compound, symmetry, system, theory, E_surf [J/m²]
L12 ScAl3, Pm-3m, (221) surface, DFT-r2SCAN, 1.50